r2SCAN predicts that Zn₂Ga₂O₅ (space group No. 160) has a formation energy per atom of -1.83 eV atom⁻¹.
HSE06 gives BaHfAs₂ (space group No. 166) a theoretical VBM–CBM gap of 0.00 eV.